Computed values

SrLa4Ti4O15 (P-3c1, no. 165) by a fit to the RPA's screening (on r2SCAN's bands) -> inverse range of the screening 1.43 Å⁻¹
KNa2BP2 (Pnnm, no. 58) by a fit to the RPA's screening (on r2SCAN's bands) -> inverse range of the screening 1.09 Å⁻¹
Li8SnO6 (R-3, no. 148) by a fit to the RPA's screening (on r2SCAN's bands) -> inverse range of the screening 1.39 Å⁻¹
BaI4 (Cm, no. 8) by a fit to the RPA's screening (on r2SCAN's bands) -> inverse range of the screening 1.11 Å⁻¹